Simulation summary

Crystal & Case & Method & Remark & Result \\
\hline
reaction Mo(cyclo[CCHCHCHCHCH])* → Mo* + cyclo[CCHCHCHCHCH]* on Mo(321) precovered with 7.2 C per nm² & A = 1.11 nm² & harmonic transition-state theory on r²SCAN+rVV10//rev-vdW-DF2 & the same calculation in rev-vdW-DF2 missed its lab check on clean surfaces' barriers; the surface itself rearranges; the layer rearranges into a higher form than its reference, and a lower one may exist; the barrier may be far too high, as the path may not begin at the reactant's lowest pose & log10 k_f(200 °C) in s⁻¹ -2.4; log10 k_f(300 °C) in s⁻¹ 0.5; log10 k_f(400 °C) in s⁻¹ 2.5; common logarithm of the rate constant of the back reaction in s⁻¹ per site, at 300 °C and unit coverages -2.1 \\
H atom transfer from adsorbed NH₃ to the Si-terminated C54-TiSi₂(111) surface, leaving NH₂* & - & harmonic transition-state theory on optB88-vdW//rev-vdW-DF2 & the same calculation in rev-vdW-DF2 missed its lab check on barriers & log10 k_f(200 °C) in s⁻¹ 4.0; log10 k_f(300 °C) in s⁻¹ 5.5; log10 k_f(400 °C) in s⁻¹ 6.5; common logarithm of the rate constant of the back reaction in s⁻¹ per site, at 300 °C and unit coverages 1.9; base-10 logarithm of the reactive sticking coefficient at 300 °C -5.2 \\
the reaction Ni(iPr-amd)2* → Ni(CH3CH(CH2)NC(CH3)NCH(CH3)CH3)(iPr-amd)* + H* on Al/Ni-terminated NiAl(110) precovered with 21.9 Ni per nm² & 1.64 nm² cell, iPr-amd: N,N'-diisopropylacetamidinate & harmonic transition-state theory on r²SCAN+rVV10//rev-vdW-DF2 & the same calculation in rev-vdW-DF2 missed its lab check on clean surfaces' barriers; may include the slab's own magnetism; the barrier may be far too high, as the path may not begin at the reactant's lowest pose; may be too fast, as any rise to the separated fragments isn't counted & log10 k_f(200 °C) in s⁻¹ 4.6; log10 k_f(300 °C) in s⁻¹ 5.9; log10 k_f(400 °C) in s⁻¹ 6.8 \\
reaction HiPr-amd* → iPr-amd* + H* on Ni-terminated δ-Ni2Si(100) (axes b < a < c) & HiPr-amd: N,N'-diisopropylacetamidine, iPr-amd: N,N'-diisopropylacetamidinate & harmonic transition-state theory on optB88-vdW//rev-vdW-DF2 & the same calculation in rev-vdW-DF2 missed its lab check on barriers & log10 k_f(200 °C) in s⁻¹ 2.5; log10 k_f(300 °C) in s⁻¹ 4.4; log10 k_f(400 °C) in s⁻¹ 5.8; common logarithm of the rate constant of the back reaction in s⁻¹ per site, at 300 °C and unit coverages 2.9; base-10 logarithm of the reactive sticking coefficient at 300 °C 0.0 \\